Simulation summary

| Formula | Symmetry | System | Functional | Remark | Result |
|---|---|---|---|---|---|
| adsorbed CH$_2$NHC on Ru(10$\bar{1}$1) | - | - | rev-vdW-DF2 | - | net Bader charge on the adsorbate -0.68 e; work function change on adsorption (one adsorbate per 0.93 nm²) -0.69 eV; highest harmonic wavenumber of the adsorbate 3349 cm-1 |
| dehydrated surface of amorphous SiO$_2$ bearing strained, exposed Si centers and 1.4 free OH groups per square nanometer | - | reaction Ge2H6 → GeH2(GeH3)* + H* (opening one of the surface's Si-O bonds), 1.45 nm² periodic slab, gas held at 10 Pa | transition-state theory on optB88-vdW//r2SCAN+rVV10 | r2SCAN+rVV10 missed its lab check on sticking probabilities; one patch of a glass that a learned potential made; the slab has a lower form | Arrhenius activation energy of the reaction from the adsorbed state (250 °C) 0.61 eV; log10 of the rate constant of the reaction from the adsorbed state in s⁻¹ (250 °C) 5.3; log10 of the reverse rate constant in s⁻¹ (250 °C) 2.0; log10 of the forward rate per site in s⁻¹, ignoring the reverse reaction (250 °C) -0.9 |
| H_i in a-In-Ga-Zn-O (In:Ga:Zn = 3:1:1) | - | E$_F$ at CBM, ½H$_2$ as reference state, 168-atom structure no. 6 | DFT-r2SCAN | a learned potential made the glass; the activation energy is too high, to judge by measurements | lowest formation energy plus long-range migration barrier (charge +1) 0.00 eV |
| gaseous MoCp(NH2)2⁺ | - | triplet, cation of: diamido(cyclopentadienyl)molybdenum | ωB97X-D3(BJ) | a ground state's spin is unsure | zero-point energy 3.785 eV |
| SiH$_2$F$_2$(a) → SiH$_2$F(a) + F(a) on the Si-terminated (111) face of CoSi$_2$ | - | - | harmonic transition-state theory on r2SCAN+rVV10//rev-vdW-DF2 | the same calculation in rev-vdW-DF2 missed its lab check on barriers | log10 of the forward rate constant in s⁻¹ (200 °C) 2.7; log10 of the forward rate constant in s⁻¹ (300 °C) 4.3; log10 of the forward rate constant in s⁻¹ (400 °C) 5.4; log10 of the backward rate constant in s⁻¹ (300 °C, per site at unit coverages) 0.3; log10 of the reaction probability per collision from the gas (300 °C) -9.0 |
| amorphous In-Ga-Zn-O (In:Ga:Zn = 2:3:1) | - | Ga atom (bonded to 5 O and 1 H; to 4 O without the defect; 1.87 Å from the defect) at interstitial H (charge -1; as H on metal; nearest metals Zn at 1.6 Å, Ga at 1.9 Å, Zn at 2.3 Å, Ga at 2.8 Å and Ga at 3.0 Å) | HSE06 on r2SCAN geometries | such values missed their lab check; a learned potential made the glass; usually not the lowest form at this charge | quadrupole coupling C_Q of ⁷¹Ga -19.3 MHz |
| NH* + O* -> OH* + N* step on the Co(0001) slab | - | - | r2SCAN+rVV10//rev-vdW-DF2 | not checked against measurements | reaction energy (each species adsorbed separately) 0.50 eV |
| near-interfacial nitrogen vacancy in the Si$_4$O$_5$N$_2$/Si(001) system | - | 3.0 Å from interface 2 in a-Si$_4$O$_5$N$_2$, coordinated by 3 Si | HISS | one site in one model; shallow levels aren't counted; the defect moves or rebonds away from this site | stable charge with the Fermi level at the VBM of Si 1 e; stable charge with the Fermi level at the CBM of Si -1 e |
| Mo | Im-3m | Te on Mo's site at the top of the slip by 1/2[11-1] on (112) | PBEsol on r2SCAN geometries | not checked against measurements | segregation energy (on the site nearest the fault plane, negative if bound) -1.144 eV |
| F-covered Cu(111) at a coverage of 1.5 F atoms/nm², starting from the clean surface | - | 0.66 nm² surface cell | r2SCAN+rVV10 | - | mean Bader charge before the modification (surface Cu bonded to 1 F of the added atoms) -0.03 e; mean Bader charge after the modification (surface Cu bonded to 1 F of the added atoms) 0.19 e; mean length of the intact back bonds to Cu before the modification (surface Cu bonded to 1 F of the added atoms) 2.513 Å; mean length of the intact back bonds to Cu after the modification (surface Cu bonded to 1 F of the added atoms) 2.541 Å |
| Ga(NMe2)3 adsorbed on bare β-Ga2O3(010) | - | non-dissociative adsorption, θ = 0.73 nm⁻² | rev-vdW-DF2//r2SCAN+rVV10 | not checked against measurements; counts from the monomer, though the vapour can be largely dimers; the surface is metastable, as it has a lower form; at best metastable, as a reacted form is lower in r2SCAN+rVV10 | adsorption energy (negative if bound) -4.37 eV |
| MFM capacitor at 0 V (ferroelectric: tetragonal P4mm PbTiO$_3$ (001), both electrodes: Pd (001)) | - | 16 cation planes thick, ending in TiO2 below and PbO above, fcc Pd strained to fit the film, abrupt single-domain model | PBEsol with a finer k-mesh on r2SCAN+rVV10 geometries | not checked against measurements | energy difference between the polarities (polarized up minus down) -0.76 J/m² |